Computed values

crystal, system, theory, remark, mean polar off-centring of titanium along the a axis [Å], mean polar off-centring of titanium along the b axis [Å], c component of the average Ti polar displacement [Å]
"BaTiO3/CaTiO3 superlattice (perovskite structure, (111) orientation)", "repeat unit of 3 then 1 cation planes, zero applied stress, P1 symmetry, axes a ≤ b ≤ c of the pseudocubic cell", LDA, not checked against measurements, 0.014, 0.036, 0.154
perovskite CaTiO3 with 1 Zn and 2 Ta both substituting for Ti per 8 formula units, "zero-stress geometry in P1, lowest-energy atomic arrangement found, axes chosen so that apc ≤ bpc ≤ cpc", PBEsol, not checked against measurements; includes local shifts around the defects, 0.026, 0.010, 0.047
CaTiO3 perovskite with combined La_Ca and K_Ca substitution (1 and 1 per 8 f.u.), "lowest arrangement found, stress-free, space group R3, pseudocubic axes a ≤ b ≤ c", LDA, not checked against measurements; the perovskite cell's tilts and polarity may come from its cation order; includes local shifts around the defects, 0.073, 0.073, 0.073
perovskite BaTiO3 with 1 Ba replaced by La and 1 O by N in a supercell of 8 formula units, "lowest-energy configuration found, zero stress, space group Cm, pseudocubic axes with a ≤ b ≤ c", PBEsol, not checked against measurements; includes local shifts around the defects, 0.066, 0.066, 0.124